First-principles data

compound & symmetry & case & functional & remark & result \\
\hline
beta-Mg$_{2}$V$_{2}$O$_{7}$ & - & (01$\bar{1}$) surface plane, outermost layer O, subsurface O, from the bulk band edges & DFT (r2SCAN) & - & ionisation energy 8.59 eV \\
1T-SnSe2 & P-3m1 & Se vacancy & r²SCAN+rVV10 with HSE06 band edges & further charges may be stable & zero-phonon line for hole capture in charge state +1 0.81 eV; Franck–Condon shift for hole capture at charge +1 0.29 eV; mean phonon energy E$_{ph}$ for capture of a hole by the +1 charge state 16 meV; lower limit of the Huang-Rhys parameter for hole capture at q = +1 17.6; classical barrier ΔE$_{b}$ for non-radiative hole capture in the +1 charge state 0.24 eV; PL peak position for radiative hole capture by the +1 charge state 0.53 eV \\
Ta$_{3}$AlC$_{2}$ MAX phase & - & neutral vacant C site, in the carbon-rich limit & DFT (r2SCAN) & - & formation energy E$_{f}$ 1.75 eV \\
Sc$_{6}$RuZn$_{5}$ & Cmmm, orthorhombic & (010) surface plane, outermost layer Sc$_{2}$Zn$_{2}$, subsurface Sc$_{2}$RuZn & DFT (r2SCAN) & - & change in distance of the outermost Sc atoms from the slab midplane on relaxation 0.01 Å; change in distance of the outermost Zn atoms from the slab midplane on relaxation -0.10 Å \\
Zr$_{2}$Fe$_{3}$Si & P6$_{3}$/mmc, hexagonal & (10$\bar{1}$0) surface plane, outermost layer Zr$_{2}$Fe, subsurface 2 Fe & DFT (r2SCAN) & - & average surface stress (f$_{xx}$ + f$_{yy}$)/2 (positive in tension) 2.7 N/m \\
chalcopyrite AgAlSe2 & I-42d & Sr on Ag's site & hybrid DFT (HSE06) & - & (+1/0) CTL above the VBM 2.27 eV; (+1/0) CTL below the CBM 0.03 eV \\
ZnTe & - & vacancy-assisted diffusion of substitutional Ga on Zn sites, q=-1 & hybrid DFT (HSE06) & this method missed its lab check & 3D migration barrier 1.69 eV \\
NbMo$_{7}$ & P4/mmm, tetragonal & (101) surface plane, outermost layer half a plane of NbMo, subsurface 2 Mo & DFT (r2SCAN) & - & workfunction 3.85 eV \\